DFT results

LDA predicts that polar o-ZrO2 with 9.38% of the cations replaced by Ge (stress-free, one quasi-random Zr29Ge3O64 cell, single domain, axis 1 the long one and 3 along the polarization as counted from fluorite) (remark: not checked against measurements) has a piezoelectric coefficient e33 of -2.14 C m⁻², a piezoelectric coefficient e31 of -1.32 C m⁻², a piezoelectric coefficient e32 of -2.14 C m⁻², a piezoelectric coefficient e15 of -0.26 C m⁻² and a piezoelectric coefficient e24 of 1.41 C m⁻².